Simulation summary

Within DFT-r2SCAN, Sn₃Y (Amm2) is found to have an unscreened plasma frequency of 4.46 eV, a √⟨v_F²⟩ of 6.83 ×10⁵ m/s, a product of resistivity and mean free path of 18.1 ×10⁻¹⁶ Ω m², a lowest Drude plasma frequency of 3.23 eV, a largest principal plasma frequency of 5.06 eV and a product of resistivity and electron mean free path along the most favourable axis of 14.2 ×10⁻¹⁶ Ω m².
Ta4CoCu (P4/mcc) was studied in DFT-r2SCAN, where its unscreened plasma frequency equals 3.28 eV, its √⟨v_F²⟩ equals 2.53 ×10⁵ m/s, its product of resistivity and mean free path equals 12.5 ×10⁻¹⁶ Ω m², its lowest Drude plasma frequency equals 3.07 eV, its largest principal plasma frequency equals 3.67 eV and its product of resistivity and electron mean free path along the most favourable axis equals 9.82 ×10⁻¹⁶ Ω m².